{"formula": "AlNi5P", "sg": "P4/mmm", "case": "(113) facet, no spin", "xc": "LDA", "surface energy [J m⁻²]": 2.53}
{"formula": "MoTaB3", "sg": "Cmcm", "case": "(111) facet", "xc": "r2SCAN", "surface energy [J m⁻²]": 2.37}